{"compound": "coincidence interface of NiAl(110) with two sheets of graphene", "system": "9 surface cells on 20 of graphene, rotated 30°, with graphene strained by 0.8% and -1.2%", "method": "RPBE+D4", "remark": "not checked against measurements; an idealized interface; its dispersion energy is unsure", "work of cleaving inside the NiAl, leaving its interfacial layer attached [J/m²]": 4.36}
{"compound": "coincidence interface of NiAl(110) with N-terminated wurtzite AlN(000-1)", "system": "periodic interface cell with 8:11 surface cells, 12.4° between the lattices, AlN strain 3.7% × -2.7%", "method": "GGA-PBEsol", "remark": "not checked against measurements; an idealized interface; the partner is strained, as a thick film wouldn't be; a lower structure may exist; its electronic or magnetic state is unsure", "work of cleaving inside the NiAl, leaving its interfacial layer attached [J/m²]": 3.64}
{"compound": "coincidence interface of NiAl(110) with O-terminated α-quartz SiO2(0001)", "system": "periodic interface cell with 15:8 surface cells, 30° between the lattices, SiO2 strain 2.9% × 0.8%", "method": "RPBE", "remark": "not checked against measurements; an idealized interface; a lower structure may exist; the partner has distorted; the bare oxygen-rich face may have a lower form", "work of cleaving inside the NiAl, leaving its interfacial layer attached [J/m²]": 2.67}
{"compound": "coincidence interface of NiAl(110) with Si-terminated 3C-SiC(111)", "system": "periodic interface cell with 10:14 surface cells, 10.9° between the lattices, SiC strain 1.4% × -0.6%", "method": "r²SCAN", "remark": "not checked against measurements; an idealized interface", "work of cleaving inside the NiAl, leaving its interfacial layer attached [J/m²]": 3.46}
{"compound": "coincidence interface of NiAl(110) with bcc Ta(110)", "system": "2:3 coincidence cell, rotation angle 0°, Ta strained by 0.1% and 0.1%", "method": "r2SCAN+rVV10", "remark": "not checked against measurements; an idealized interface", "work of cleaving inside the NiAl, leaving its interfacial layer attached [J/m²]": 4.00}